DFT results

At the DFT (PBEsol) level, a neutral N vacancy (V$_\text{N}$) (site 3 of 5) in rhombohedral scandium indium gallium nitride (Sc$_{2}$In$_{2}$GaN$_{5}$) (R3m, no. 160) (30 atoms per supercell, pure elements as reference) shows a formation enthalpy of 2.9 eV.
According to DFT (PBEsol), the (100) orthorhombic Co-Pt compound Co$_{2}$Pt surface (Pnma, no. 62) (slab thickness = 10.3 Å) has a magnetic moment of 1.3 Bohr magnetons per atom.
At the r2SCAN meta-GGA level, cubic sodium niobium selenide (Na$_{3}$NbSe$_{4}$) (I$\bar{4}$3m, no. 217) shows a cell parameter a of 7.458 Å.
At the r2SCAN meta-GGA level, trigonal tin germanide (SnGe$_{5}$) (P$\bar{3}$m1, no. 164) shows a cell parameter a of 4.107 Å and a c lattice constant of 20.41 Å.
According to r2SCAN meta-GGA, Ca2SnGeSe4 (P2/m) has a cell parameter a of 7.238 Å, a lattice constant b of 4.174 Å and a c lattice constant of 7.278 Å.
At the HSE12 level, hexagonal Ca-V-Ir compound Ca$_{2}$VIr$_{3}$ (P6$_{3}$/mmc, no. 194) shows a density of electronic states g(E) within roughly 0.4 eV on either side of the Fermi level of 0.436 states/eV per atom.
According to SevenNet-l3i5+D3(BJ) (machine-learned potential), a substitutional F impurity at the O site (F$_\text{O}$) (site 4 of 4) in monoclinic barium ruthenium oxide (BaRuO$_{4}$) (P2$_{1}$/c, no. 14) (sublattice concentration 1/16) has a substitution energy of -1.3 eV.
According to MACE-MPA-0 (machine-learned potential), a (100)-oriented surface of orthorhombic barium magnesium oxide (BaMg$_{2}$O$_{3}$) (Immm, no. 71) (slab thickness = 5.3 Å) has a surface energy per unit area of 1.2 J m-2.